## calcium hexafluoroplatinate (CaPtF6) in No. 163
r2SCAN + SOC results
energy separation of the spin-split valence bands: 0.00 meV
spin-splitting parameter α of the valence band: 0.00 eV Å
conduction-electron spin splitting: 0.00 meV
conduction-band spin-splitting constant α: 0.00 eV Å

## PtAg4Au3 in No. 12
r2SCAN results
platinum 5d density of states at the Fermi energy per eV per platinum atom: 0.45
silver 4d density of states at the Fermi energy per eV per silver atom: 0.041
gold 5d density of states at the Fermi energy per eV per gold atom: 0.11